compound  space group  theory  result
SeI2Cl6  C2/c, monoclinic  r2SCAN+rVV10  mean Bader basin volume (Se) 16.4 Å³; mean Bader basin volume (I) 39.4 Å³; mean Bader basin volume (Cl) 30.4 Å³
Ca5Pt2Sn  I4/mcm  r2SCAN meta-GGA  wavelength (dip in reflectance) 510 nm; reflectance (dip in reflectance) 45 %
La3Cu2Si4  C2/m, monoclinic  r2SCAN meta-GGA  states at the Fermi level 0.48 per eV per atom
MgMn2S4  I41/amd, tetragonal  r2SCAN meta-GGA  mean Bader basin volume (Mg) 6.5 Å³; mean Bader basin volume (Mn) 10.3 Å³; mean Bader basin volume (S) 27.5 Å³
Zr4AuC3  P63/mmc, hexagonal  r2SCAN meta-GGA  site moments (Au) 0.04 μB
IrPtGe2  P21/m, monoclinic  r2SCAN meta-GGA  absorption of a small sphere in water (400 to 700 nm) 9.8 μm²/μm³; absorption of a small sphere in water (700 to 1350 nm) 3.6 μm²/μm³
Na2Y2UTe6  C2/m, monoclinic  r2SCAN+rVV10  electron mass (at 2° from a) 2.8 m_e; electron mass (along b) 3.6 m_e
AlVO3  P-1, triclinic  r2SCAN+U  distance to the next valence band of its spin 0.02 eV